Within DFT-HSE06, Al2BAs3 (space group Imm2) is found to have a unit-cell parameter a of 3.756 Å, a b of 11.41 Å, a lattice constant c of 5.459 Å, a mass per unit volume of 4.110 g/cm^3, an average nearest-neighbor distance ⟨d$_{NN}$⟩ of 2.215 Å and a shortest nearest-neighbor distance of 2.083 Å.
monoclinic Cu$_{2}$Sb$_{2}$Se$_{5}$ (space group C2/m) was studied in vdW-DF2, where its N(E) within ~0.2 eV of E$_{F}$ equals 0.685 states/eV per atom, its Hill-averaged shear modulus G$_{H}$ equals 5.50 GPa, its polycrystalline Young's modulus (Hill) equals 15.31 GPa and its ν$_{VRH}$ equals 0.393.